Calculated properties

Formula & Space group & System & Method & Remark & Formation energy with Fermi level in mid gap [eV] \\
\hline
Ba4MgSi2N6 & Fddd & N vacancy, site 32h at 0.09 0.37 0.44, in the growth that favours it most & r2SCAN with HSE06 band edges & further charges may be stable & 0.63 \\
GaInO$_3$ & R$\bar{3}$ & Mg substitutional on Ga (Mg$_{Ga}$), growth conditions most conducive to defect formation & r2SCAN with HSE06 band edges & further charges may be stable & 1.49 \\